Q: What does r²SCAN give for the cubic Dy₃Rh₄Ge₁₃(110) surface [Pm3̄n]?
A: The specific surface energy is 1.03 J/m^2.

Q: What does r2SCAN+rVV10 give for the rhombohedral Ba₃UO₆(112̄0) surface [R3̄] (remark: perhaps lowered by a distortion)?
A: The specific surface energy is 0.79 J/m^2.